First-principles data

- tolbachite (CuCl2) (C2/m), sheet, 4 layers: PBE0 calculated bandgap 3.15 eV
- intermetallic CuAl4 (C2/m), (0 0 1) surface, 17.8 Å film: r2SCAN meta-GGA D(E) averaged from about 0.2 eV below to about 0.2 eV above EF 0.329 states/eV per atom